DFT results

| compound | space group | system | theory | defect formation enthalpy ΔH$_f$ [eV] |
|---|---|---|---|---|
| SrCa$_2$Zn$_2$Si$_2$ | No. 166 | neutral antisite Sr on the Ca sublattice ($\mathrm{Sr_{Ca}}$), 28-atom supercell, referenced to the pure elements | PET-OMat-S (machine-learned potential) | 0.04 |